* Tl2SnSb2Se6 (P-31m): PBEsol magnetic moment 0.00 Bohr magnetons per atom
* Rb₂ZnH₄ (Pnma): r2SCAN formation energy per atom -0.33 eV/atom
* C15 HfZn₂: r2SCAN shear modulus G 76 GPa, elastic modulus (E) 189 GPa
* Sc₆OsO₁₂ (R3̄): r2SCAN bulk modulus B 178 GPa
* CaRh₃B₂ (P6/mmm), (303̄1) slab: r2SCAN electron work function 3.79 eV
* ZrCoGe2 (P4/nmm): r2SCAN shear modulus G 84 GPa, elastic modulus (E) 204 GPa
* CaGa2SnN4 (I-42m): r2SCAN shear modulus G 56 GPa, elastic modulus (E) 148 GPa
* Ba₂CaMoO₆ (Fm3̄m), (110) slab: r2SCAN surface formation energy 1.00 J/m²
* MnCo₂Ga₄ (P4/mmm): r2SCAN (remark: the magnetic order is undecided) largest atomic magnetic moment 3.10 Bohr magnetons, saturation magnetic polarisation J_s 0.00 T, absolute value of the spin polarization at E_F 0.00 %, energy of the lowest non-ferromagnetic order relative to the ferromagnetic state -2 meV per magnetic atom
* Ti₃ZnO (Cmcm): the RPA on formation and cohesion (on r2SCAN's orbitals) atomisation energy per atom within the random phase approximation (RPA) 4.71 eV/atom
* Co₁₃Ni₂ (P1̄): r2SCAN largest atomic magnetic moment 2.06 Bohr magnetons, saturation magnetic polarisation J_s 1.88 T, absolute value of the spin polarization at E_F 70 %, energy of the lowest non-ferromagnetic order relative to the ferromagnetic state 68 meV per magnetic atom
* 4H-silicon carbide: HSE06 computed bandgap energy 3.14 eV [expt.: band gap = 3.1 eV (4H, 298 K)]
* Sc₄Mn₄Si₇ (I4/mmm), nonmagnetic calculation: r2SCAN formation energy per atom -0.53 eV/atom
* barium superoxide (Ba(O₂)₂) (C2/c): HSE06 computed minimum vertical gap between the valence and conduction bands 0.27 eV
* V₂SiO₅ (I4₁/amd): HSE06 E (HSE06) 233 GPa, shear modulus G 89 GPa, bulk modulus (K) 205 GPa, smallest directional shear modulus 76.9 GPa
* CaV₄O₉ (P4/n): r2SCAN+U+rVV10 (remark: the magnetic order is undecided) largest atomic magnetic moment 0.70 Bohr magnetons, saturation magnetic polarisation J_s 0.00 T, energy of the lowest non-ferromagnetic order relative to the ferromagnetic state -4 meV per magnetic atom